Calculations on the (100) face of ordered Zr0.5Ti0.5Si (Pmn21, no. 31) (3.7 Å film) with PET-OMat-S (machine-learned potential) yield a surface energy σ of 1.85 J/m2.